DFT results

With kinetic Monte Carlo on BEEF-vdW (VASP), we obtain for surface oxygen on a monolayer Pt film on Ru(0001) after 3 × 10⁻⁶ Torr·s of O2 at 350 K an oxygen coverage of 0.00 ML.
Calculations on As for Si in plane 1 (site 3, with 4 Ti and 2 Si as neighbours) at a contact of amorphous Ti0.50Si0.50 on Si, sample 14 with r2SCAN (our DFT code, unrelaxed) yield a segregation energy from the bulk of -0.807 eV and a shift of the electron barrier of -0.0497 eV.
Calculations on O2 on a Re monolayer on Ir(111) under -3% strain with 1/2 ML of preadsorbed O with PET-MAD (a learned potential) yield a O2 dissociation barrier of 0.00 eV and a O2 dissociative adsorption energy of -7.35 eV.
Calculations on silicon migration across the 130° Si⁴⁺–O–Si⁴⁺ bridge (no. 21) in model G of SiO2 glass with PET-MAD (a learned potential) yield a formation energy relative to the atom in crystalline Si of 2.85 eV and a migration barrier of 1.49 eV.
With r2SCAN (VASP, relaxed, force limit: 0.01), we obtain for Ga for Ge in the film (site 11, with 5 Ti, 2 Ge and 1 Si as neighbours) at a contact of amorphous Ti0.50(Si,Ge)0.50 on Si0.5Ge0.5, sample 11 a segregation energy from the bulk of -0.511 eV, a shift of the electron barrier of -0.00682 eV and a volume added by the dopant of -2.71 Å³.
With PET-MAD (a learned potential), we obtain for a Σ27(115) grain boundary in Cu with one vacancy at the loose site and one at the tight site a segregation energy per defect of -1.18 eV, a boundary energy of 0.781 J/m² and an excess volume of 0.169 Å.
With PET-MAD (a learned potential), we obtain for carbon diffusion via Si⁰-Si³⁺-O in Si(110)/SiO2 interface model H (entry 38, d(Si-Si) = 2.33 Å, ∠Si-O-Si = 137°) a formation energy relative to the atom in crystalline Si of 0.288 eV and an energy change in the hop of 4.46 eV.
Calculations on H3Si–OH bond insertion by CFI with r2SCAN (Psi4) yield a binding energy of the complex of 10.05 kJ/mol and an insertion barrier of 1.60 kJ/mol.
With r2SCAN, we obtain for the Ru (21-30) GB substitutionally co-doped with O (loose site) and S (tight site) a segregation energy per defect of -1.74 eV, a boundary energy of 0.0460 J/m², an excess volume of 1.07 Å and a specific resistance of 1.209 fΩ m².
With r2SCAN (VASP, relaxed), we obtain for P replacing Ge in layer 1 at an amorphous Ti0.50(Si,Ge)0.50 contact to Si0.5Ge0.5 (sample 15, site 4, nearest neighbours: 1 Ti, 1 Ge, 2 Si) a segregation energy from the bulk of -0.866 eV, a shift of the electron barrier of -0.427 eV and a volume added by the dopant of -2.88 Å³.
Calculations on O2 on 1/2 ML O/Re(0001) under -4% lattice strain with BEEF-vdW (VASP) yield a O2 dissociation barrier of 0.17 eV, a O2 dissociative adsorption energy of -5.61 eV and a work function before O2 arrives of 6.02 eV.
With PET-MAD (a learned potential), we obtain for oxygen on Ir(111), after 3 L of O2 at 400 K an adsorption energy of the last O atoms of -2.27 eV and a mean O adsorption energy of -2.57 eV.